Computed values

compound, system, method, remark, result
"m-Hf0.5Zr0.5O2 (111) slab in vacuum (P21/c, 5 cation layers)", "Hf and Zr in alternate planes, with 4 H2O taken up on each face per 49 Å² cell", r²SCAN+rVV10, the same calculation in HSE06 missed its lab check; sensitive to the arrangement of H; the k-mesh can miss a band edge, "IP (bulk VBM, higher-vacuum-level side) 6.41 eV; bulk-referenced ionization potential on the side with the lower vacuum level 6.29 eV"
a free-standing (110) film of 8 cation layers cut from monoclinic (P21/c) ZrO2, with 3 × (O replaced by 2 F) on each face per 39 Å² cell, r²SCAN+rVV10, not checked against measurements; the k-mesh can miss a band edge, VBM depth below the mean vacuum level of the two faces 9.79 eV; EA (average of both surfaces) 5.42 eV; computed Eg (counting any surface states) 4.4 eV
unsupported 5-cation-layer (001) slab cleaved from ferroelectric o-HfO2 (Pca21), "polar axis c, bare, faces named by its polarization as cut", HSE06 on r²SCAN+rVV10 geometries, "not checked against measurements; the film left that phase as it relaxed, and what it became depends on the search; the k-mesh can miss a band edge", ionization energy (IE) of the surface toward which the polarization points 8.17 eV; E_vac − E_VBM at the negative polar surface 8.20 eV; electron affinity (EA) on the face with positive polarisation charge 2.89 eV; electron affinity (EA) on the face with negative polarisation charge 2.92 eV; computed Eg (counting any surface states) 5.3 eV